Computed values

Within r2SCANh, Ca7CrSi8Te8O48 (space group C2, no. 5) (remark: the magnetic order is undecided) is found to have a net magnetic moment μ of 0.06 μB per atom.